DFT results

molybdenum mononitride (space group P31c), Pt_{Mo} center (site 1 of 2), substitution level 1/24 by AM05 → N(E) within ~0.4 eV of EF 0.386 states/eV per atom
N₆Sc₃TaTi₂ (space group C2/m), V_{Sc}[0] center (site 2 of 2), periodic cell with 36 atoms by PBEsol → N(E) within ~0.4 eV of EF 0.292 states/eV per atom